Calculated properties

Within PBEsol, the band of the skeletal bend at C bonded to three C and Hf (mixed with the C-C stretch of CH3 bonded to C; the higher in wavenumber of 2 such; 2 modes per cell) at the reacting site after the step O-H* + Hf(MeCp)2Me(OMe) → O-Hf(MeCp)Me(OMe)* + MeCpH on α-cristobalite SiO2(101) slab bearing 4.9 single silanols (≡Si-OH) per square nanometer of surface (in-plane cell area of 1.6 nm²) (remark: not checked against measurements; the product may have lower forms) is found to have an I_IR per cell (E ⊥ surface) of 1.1 km/mol. Within rev-vdW-DF2, the band of the symmetric C-H stretch of CH3 bonded to Si (3 modes per cell) at the reacting site after the step SiMe3Cl → SiMe3* + Cl* on p(2×2) buckled-dimer reconstruction of clean Si(100) (in-plane cell area of 1.2 nm²) (remark: not checked against measurements; the product may have lower forms) is found to have an I_IR per cell (E ⊥ surface) of 1.8 km/mol.